{"formula": "(101) surface of α-cristobalite SiO₂ with a single-silanol density of 4.9 nm⁻²", "case": "etch step (*O)2(*S)SiF + H2O(g) → (*O)2SiF(OH) + *SH (H2O breaking the Si-S back bond; S in place of one of the site's O neighbours), 1.63 nm² surface cell", "xc": "rev-vdW-DF2//r2SCAN+rVV10", "remark": "not checked against measurements", "adsorption energy E_ads before reaction (negative = exothermic) [eV]": -0.58, "reaction energy from separated reactants to product [eV]": 0.45, "ΔE_rxn (separated reactants → product, best site found) [eV]": 0.27}
{"formula": "mono-F-terminated Si(100)-(2×1) (one F bonded to each dimer atom)", "case": "etch step F2(g) → F (on a further Si) + F (on a further Si and a further Si), with the surface's Si-Si parted (the first reaction of F2 near the Si-Si back bond of (*Si)SiF3; once the site has reacted with 2 F2), 1.18 nm² surface cell", "xc": "RPBE//r2SCAN+rVV10", "remark": "not checked against measurements", "E_ads before reaction (negative = bound) [eV]": 0.12, "reaction energy from the separated reactants to the product [eV]": -4.74}